Computed values

trigonal ordered Hf₀.₅Ti₀.₅SnO₄ (P3m1, #156), +1% strain applied along the [0001] axis / GGA-PBEsol / hole mass (harmonic mean over directions) 2.969 m_e / energy relative to the unstrained cell 0.480 meV/atom / uniaxial stress, positive in tension 0.548 GPa
cubic Ni₄TiSiO₈ (F-43m, #216) / RPBE / hole mass (harmonic mean over directions) 1.604 m_e / largest spin moment on one atom 1.561 μB
orthorhombic ordered Hf₀.₂₅Zr₀.₅Ti₀.₂₅O₂ (C222, #21) / r²SCAN (remark: doubtful) / hole mass (harmonic mean over directions) 2.858 m_e
monoclinic Ba₂Bi₂O₅ (P2₁/c, #14), (001)-plane biaxial strain: -2.4% / GGA-PBE (remark: doubtful) / hole mass (harmonic mean over directions) 1.048 m_e
tetragonal KLaSn₂O₆ (P4/mmm, #123) / DFT-LDA (remark: doubtful) / hole mass (harmonic mean over directions) 2.016 m_e
monoclinic ordered SnS₀.₇₅Se₁.₂₅ (Cm, #8) / PBE+D3(BJ) (remark: doubtful) / hole mass (harmonic mean over directions) 0.879 m_e
monoclinic InGa₂Al₃P₆ (Pm, #6) / GLLB-SC / hole mass (harmonic mean over directions) 0.336 m_e
MoSeS (P-3m1), -0.8% biaxial strain in the (0001) plane / DFT-LDA / hole mass (harmonic mean over directions) 0.836 m_e
rhombohedral ScIn₃O₆ (R3, #146) / GGA-PBE (remark: doubtful) / hole mass (harmonic mean over directions) 1.981 m_e
trigonal ordered MoS₀.₂₅Se₁.₇₅ (P3m1, #156) / PBE+D3(BJ) / hole mass (harmonic mean over directions) 1.074 m_e
ilmenite-type MnNiO₃ / r²SCAN (remark: doubtful) / hole mass (harmonic mean over directions) 4.252 m_e
double perovskite Rb₂KScF₆ (Fm-3m, #225) / r²SCAN (remark: doubtful) / hole mass (harmonic mean over directions) 5.779 m_e
orthorhombic ordered Zr₀.₅Ti₀.₅O₂ (Cmmm, #65), (001)-plane biaxial strain: +1% / DFT-LDA / hole mass (harmonic mean over directions) 2.064 m_e
Pb2SnTiO6 (P4mm) / GGA-PBE / hole mass (harmonic mean over directions) 0.639 m_e
orthorhombic ordered W₀.₇₅Mo₀.₂₅S₂ (Imm2, #44), (010)-plane biaxial strain: +2% / r²SCAN / hole mass (harmonic mean over directions) 0.569 m_e
monoclinic TiSiN₂O (Cc, #9) / DFT-LDA (remark: doubtful) / hole mass (harmonic mean over directions) 1.986 m_e